Calculated properties

Ni9RuAl2 (space group P4/mmm); DFT-r2SCAN; Ni 3d partial density of states at the Fermi level per eV per Ni atom: 0.78; Ru 4d partial density of states at the Fermi level per eV per Ru atom: 0.58; Al 3p partial density of states at the Fermi level per eV per Al atom: 0.17
Al2Ru3Sc2 (space group #12); DFT-r2SCAN; Sc 3d partial density of states at the Fermi level per eV per Sc atom: 0.19; Ru 4d partial density of states at the Fermi level per eV per Ru atom: 0.24; Al 3p partial density of states at the Fermi level per eV per Al atom: 0.14
Al2PdSr2 (space group #15); DFT-r2SCAN; width of the energy range where the principal components of Re ε differ in sign: 0.00 eV; average interband ε₂ between 800 and 2500 nm: 31
HfTiNi2 (space group R-3m); DFT-r2SCAN; nearest-neighbour bond length d(Ti–Ni): 2.48 angstrom; nearest-neighbour bond length d(Hf–Ni): 2.61 angstrom